First-principles data

## Ag5Al3 in C2/m, (100) surface, 9.2 Å film
r²SCAN+SOC results
E<sub>vac</sub> − E<sub>F</sub>: 4.3 eV

## hexagonal Cu<sub>3</sub>Sr in P6<sub>3</sub>/mmc, no. 194, (10-10) facet, 10.8 Å thick film
hybrid DFT (HSE06) results
E<sub>vac</sub> − E<sub>F</sub>: 3.3 eV

## tetragonal GaNi<sub>3</sub>Pt<sub>4</sub> in I4/mmm, no. 139, (100) facet, 7.7 Å thick film
DFT (r2SCAN) results
remark: doubtful
E<sub>vac</sub> − E<sub>F</sub>: 5.0 eV

## NiNb2S4Se2 in C2/m, sheet, 1 layer
DFT (r2SCAN) results
E<sub>vac</sub> − E<sub>F</sub>: 5.5 eV

## tetragonal CuUPO in P4/nmm, no. 129, (100) facet, 3.7 Å thick film
DFT (r2SCAN) results
E<sub>vac</sub> − E<sub>F</sub>: 3.9 eV

## tetragonal CuTiSb in I4/mmm, no. 139, (001) facet, 20.1 Å thick film
DFT-LDA results
E<sub>vac</sub> − E<sub>F</sub>: 3.9 eV

## rhombohedral AlCu<sub>6</sub> in R-3m, no. 166, (11-20) facet, 6.5 Å thick film
DFT (r2SCAN) results
E<sub>vac</sub> − E<sub>F</sub>: 4.4 eV

## NbMo2Se6, neutral Nb-on-Mo antisite (site 2 of 2) in a sheet, 27-atom cell
DFT (r2SCAN) results
E<sub>vac</sub> − E<sub>F</sub>: 5.6 eV

## orthorhombic Ga<sub>2</sub>Ta<sub>3</sub>Zr in Fmm2, no. 42, (110) facet, 8.9 Å thick film
HISS results
E<sub>vac</sub> − E<sub>F</sub>: 4.0 eV

## tetragonal W<sub>2</sub>Ti in I4/mmm, no. 139, (001) facet, 9.5 Å thick film
DFT-LDA results
E<sub>vac</sub> − E<sub>F</sub>: 4.4 eV

## alpha-Ta, (311) facet, 6.4 Å thick film
vdW-DF2 results
E<sub>vac</sub> − E<sub>F</sub>: 4.3 eV
measured: Ta (A2, Im-3m): work function = 4.1 eV

## MgPt2In in I4/mmm, (100) surface, 4.2 Å film
hybrid DFT (HSE06) results
E<sub>vac</sub> − E<sub>F</sub>: 4.0 eV

## rhombohedral Ba<sub>2</sub>N in R-3m, no. 166, (10-11) facet, 10.1 Å thick film
SOGGA results
E<sub>vac</sub> − E<sub>F</sub>: 2.0 eV

## hexagonal Al<sub>6</sub>FeGe<sub>2</sub> in P-62m, no. 189, (10-10) facet, 5.8 Å thick film
DFT (r2SCAN) results
E<sub>vac</sub> − E<sub>F</sub>: 4.1 eV

## WIr8 in I4/mmm, (001) surface, 7.7 Å film
r²SCAN+SOC results
E<sub>vac</sub> − E<sub>F</sub>: 5.4 eV

## trigonal GaInPt<sub>4</sub>Y<sub>2</sub> in P-3m1, no. 164, (10-10) facet, 7.7 Å thick film
v2-sregTM results
E<sub>vac</sub> − E<sub>F</sub>: 3.9 eV